Formula	Case	Functional	Remark	Energy relative to the separated atoms at R = 0.5 Å [eV]	Energy relative to the separated atoms at R = 0.6 Å [eV]	Energy relative to the separated atoms at R = 0.7 Å [eV]	Energy relative to the separated atoms at R = 0.8 Å [eV]	Energy relative to the separated atoms at R = 0.9 Å [eV]	Energy relative to the separated atoms at R = 1 Å [eV]
isolated Mg⁰–Zr⁰ atom pair	lowest electronic state found, relative to the separate atoms	scalar-relativistic ωB97M-V	not checked against measurements	987.8	551.0	326.2	207.8	140.5	98.06